Computed values

Hf2ZrN (space group Immm) / PET-OMat-S (machine-learned potential) (remark: without LO-TO splitting) / highest zone-center phonon 557 cm-1
ScMnCuPt (space group F-43m) / HISS (remark: without LO-TO splitting) / highest zone-center phonon 248 cm-1
BeCdSeTe (space group Pmm2), +0.5% biaxial strain in the (100) plane / HSE06 (remark: without LO-TO splitting) / highest zone-center phonon 467 cm-1
InTiPt6 (space group P4/mmm, tetragonal) / SevenNet-0 (machine-learned potential) (remark: without LO-TO splitting) / highest zone-center phonon 181 cm-1
CdBiS2I (space group C2/m, monoclinic), on the lattice of MgBiS2I / PET-OMat-S (machine-learned potential) (remark: without LO-TO splitting) / highest zone-center phonon 288 cm-1
RbKAlF5 (space group Pmmm, orthorhombic) / r2SCAN+D3(BJ)-ATM (remark: without LO-TO splitting) / highest zone-center phonon 638 cm-1
Mg2HfZrPt4 (space group P4/mmm, tetragonal) / PBEsol (remark: without LO-TO splitting) / highest zone-center phonon 285 cm-1
ordered Sn0.3Si0.7 (space group I-4m2, tetragonal) / PBEsol (remark: without LO-TO splitting) / highest zone-center phonon 461 cm-1